Computed values

Within r²SCAN+rVV10, MgAgN (Pnma) (+1.6% [100] uniaxial strain) is found to have a calculated electronic band gap of 0.0 eV.

Within DFT-PBE, TiMnN (I4̄m2) is found to have a calculated electronic band gap of 0.0 eV.

Within DFT-PBEsol, NaCu4S3 (P4/mmm) is found to have a calculated electronic band gap of 0.0 eV.

La₂RuAlO₆ (Fm3̄m) was studied in DFT-PBE, where its calculated electronic band gap equals 0.0 eV.